DFT results

Within DFT-PBEsol, Ru substituting for Mo at a ⟨100⟩ edge dislocation in Mo (Im-3m) (⟨100⟩(011) slip system, dislocation line along ⟨011⟩, one defect every 8.9 Å along the dislocation) is found to have a distance between Ru and its closest neighboring atom in the bulk of 2.73 Å and a Löwdin partial charge of Ru in bulk material of 0.14 e.